Task: estimate the r2SCAN ΔSCF on HSE06 geometries result for an O atom (bonded to 3 Al at 1.81 to 1.83 Å; 2.4 Å from the defect's centre; 3.9 Å into the amorphous Al2O3 from the interface) at an O vacancy (charge 0; 5.2 Å into the amorphous Al2O3 from the interface) in a stack of a-ZrO2-coated a-Al2O3 (remark: atoms' shifts narrowly missed their lab check; one small model of the interface).
Answer: O 1s chemical shift relative to the same atom in the absence of the defect 0.21 eV

Q: What does ωB97M-V//ωB97X-D3(BJ) give for the gas-phase oxidative addition RhCl(CO)2 + NH3 → RhH(NH2)Cl(CO)2 (remark: this method missed its lab check on transition metals' reaction enthalpies)?
A: The ΔH_rxn at 298 K is 31.4 kJ mol⁻¹, the Gibbs free energy change for the reaction at 100 °C and 1 bar is 87.7 kJ mol⁻¹, the Gibbs free energy change for the reaction at 200 °C and 1 bar is 102.6 kJ mol⁻¹, the Gibbs free energy change for the reaction at 300 °C and 1 bar is 117.2 kJ mol⁻¹ and the Gibbs free energy change for the reaction at 400 °C and 1 bar is 131.5 kJ mol⁻¹.

Q: What does ωB97M-V//ωB97X-D3(BJ) give for the gas-phase silylation Mo(CH2CHCH2)Cp(CO)2 + Si2H6 → Mo(SiH3)Cp(CO)2 + SiH3CH2CHCH2 (remark: not checked against measurements)?
A: The ΔH_rxn at 298 K is 35.8 kJ mol⁻¹, the Gibbs free energy change for the reaction at 100 °C and 1 bar is 20.4 kJ mol⁻¹, the Gibbs free energy change for the reaction at 200 °C and 1 bar is 16.7 kJ mol⁻¹, the Gibbs free energy change for the reaction at 300 °C and 1 bar is 13.1 kJ mol⁻¹ and the Gibbs free energy change for the reaction at 400 °C and 1 bar is 9.5 kJ mol⁻¹.

Q: What does r2SCAN+rVV10 give for the reaction HfCl4 → HfCl3* + Cl* at a full inhibitor layer of ethanol (bound by EtOH → C2H5O* + ½ H2; 5.9 per nm²), less one molecule per cell, on bare Mo(110) (1.54 nm² cell) (remark: not checked against measurements; the inhibitors move aside, over an unknown barrier; the reference layer relaxed to a lower form)?
A: The final-state energy with products adsorbed, relative to reactants at infinite separation is -0.97 eV.

Task: estimate the r²SCAN result for an O atom (bonded to 1 In, 2 Ga and 1 Zn; 2.70 Å from the defect) at an O vacancy holding two H (charge 0; as two H on metals; the missing O was bonded to 1 In, 1 Ga and 1 Zn; nearest metals Ga at 1.9 Å, Zn at 2.3 Å, In at 2.5 Å, Ga at 2.8 Å and Ga at 3.1 Å) in amorphous InGaZnO4 (remark: not checked against measurements; a learned potential made the glass; includes a lasting rearrangement of the glass; with the core hole its sign may differ).
Answer: initial-state contribution to the O 1s binding energy shift from the average over O atoms in the defect-free film 0.27 eV and initial-state O 1s core-level shift (CLS) from the same atom's binding energy in the pristine structure 0.32 eV

Task: estimate the HSE06 on r2SCAN geometries result for an O atom (bonded to 2 Ga and 1 Zn at 1.84 to 1.97 Å) in amorphous Ga-Zn oxide (Ga:Zn = 2:1) (defect-free, quenched sample 2) (remark: such values missed their lab check; a learned potential made the glass).
Answer: NQCC C_Q for ¹⁷O 5.44 MHz

Q: What does r²SCAN give for Ta_i in 4H-SiC (space group P63mc, No. 186) (lowest formation energy configuration for each q) (remark: not checked against measurements)?
A: The min eig(P_ij), elastic dipole tensor, q = +2, E_F − E_VBM = 0 (positive for expansion) is 24.7 eV, the intermediate principal double-force moment of the defect (elastic dipole, positive = expansive), charge +2, Fermi level at the top of the valence band is 27.0 eV and the largest principal value of the elastic dipole tensor in charge state +2 with the Fermi level at the VBM (positive for lattice expansion) is 27.6 eV.

Q: What does PBE0-D3(BJ)/SMD//B3LYP-D4 give for cleavage of the Zr–O bond by the oxygen atom of NH2OH in a Zr(OH)3-OZr(OH)3 cluster representing ZrO2 in water (pathway other than the lowest located, new ligand first coordinates at the metal center, 3 additional waters treated explicitly, 1 molar etchant) (remark: this method missed its lab check; the metal has fewer neighbors than in many solids, so may react far more easily than its film; the metal may hold too few waters; ωB97M-V's barriers on metals are below measured ones; forms with a further bridge, which can be much lower, were left out)?
A: The Gibbs free energy of activation ΔG‡ at 25 °C for the greatest climb from the reactants or any previously reached minimum is 60.0 kJ mol⁻¹.

Task: estimate the r2SCAN+rVV10 result for Pt_6 on TiN(111) whose next N layer is fully replaced by NH (lowest in energy among the flat-lying isomers) (remark: a lower flat form between the capping groups may have been missed; an idealized termination).
Answer: shortest Pt-Pt distance in the cluster 2.46 Å, shortest distance to a surface H atom 1.97 Å, Q_Bader of the cluster -0.85 e, μ_spin(cluster), Hirshfeld 0.0 Bohr magnetons and cluster adhesion energy referenced to the unrelaxed gas-phase cluster in its supported shape (positive means bound) 3.41 eV

Q: What does B2GP-PLYP-D3(BJ)//ωB97X-D3(BJ) give for the gas-phase dissociative electron attachment e⁻ + Hf(SiMe3)Cl3 → Hf(SiMe3)Cl2 + Cl⁻ (remark: not checked against measurements)?
A: The thermodynamic threshold energy at 0 K is 2.07 eV.

Task: estimate the r²SCAN result for HfO2 in the antipolar Pbca structure with a cation-site Si doping level of 6.25% (epitaxially strained to the (111) plane of the polar phase at +1% biaxial strain, in its own lowest-energy orientation, single Hf30Si2O64 SQS) (remark: not checked against measurements).
Answer: min(a_pc, b_pc, c_pc) 5.029 Å, intermediate pseudocubic lattice parameter 5.072 Å and longest pseudocubic axis 5.232 Å

Q: What does r2SCAN+rVV10 with PBEsol's Born charges and ε∞ give for TiO2 in the rutile structure with La on 2 of the Ti sites and Cl on 2 of the O sites in 8 formula units (stress-free P1 phase, most stable arrangement tested, ideal rutile frame with a ≤ b, single-domain state at fixed strain and 0 K) (remark: this method missed its lab check; the rutile cell is probably only metastable; the rutile cell is partly reconstructed; a very soft mode makes the permittivity uncertain along one axis; undoped rutile TiO2 comes out much too soft)?
A: The lowest principal static k-value is 11.7, the second-largest eigenvalue of the total (electronic + ionic) dielectric tensor is 23.3 and the highest principal value of the static permittivity tensor is 50.4.